Simulation summary

At the vdW-DF2 level, fcc Ca [Fm-3m] shows a single-crystal elastic constant C33 of 21.8 GPa, a single-crystal elastic constant C44 of 9.4 GPa and a single-crystal elastic constant C66 of 9.4 GPa. Experimentally, Ca (Fm-3m) has a C44 of 16 GPa.